Simulation summary

compound, case, method, remark, charge state q of lowest formation energy for EF from VBM to CBM of bixbyite In2O3 [e]
an O vacancy near the interface of amorphous Al2O3 on bixbyite In2O3(001), "4.1 Å into the amorphous Al2O3 from interface 2, at a site bonded to 3 Al", TASK, one site in one model; shallow levels aren't counted; a nearby site is lower; a lower state of another sort isn't counted; a lower structure may be missing, 2